First-principles data

B3MgNi9Tb2Zn3 (P6/mmm) by DFT (r2SCAN) -> heat of formation -0.48 eV/atom
B2 BeNi by DFT (r2SCAN) -> heat of formation -0.46 eV/atom
AgCuPd2 (P4/mmm) by r²SCAN+rVV10 -> heat of formation -0.08 eV/atom
N5Zr4 (I4/m) by DFT (r2SCAN) -> heat of formation -1.79 eV/atom
La2CoHfO6 (P21/c) by r²SCAN+U+rVV10 -> heat of formation -3.36 eV/atom
Ca15Ge17O48 (P1) by DFT (r2SCAN) -> heat of formation -2.46 eV/atom
Ca9O12Y2 (Cmcm) by hybrid DFT (HSE06) -> heat of formation -3.13 eV/atom
GdGe30NaSe8Te24 (R3m) by r²SCAN+rVV10 -> heat of formation -0.14 eV/atom
CaLaLi4SbSeTe2 (P3m1) by r²SCAN+rVV10 -> heat of formation -1.42 eV/atom
HgCd3In8Se16 (P-42m) by r²SCAN+rVV10 -> heat of formation -0.68 eV/atom
Ga3SnTe4 (C2/m) by r²SCAN+rVV10 -> heat of formation -0.35 eV/atom
Cu3Sn4U3 (I-43d) by DFT (r2SCAN) -> heat of formation -0.25 eV/atom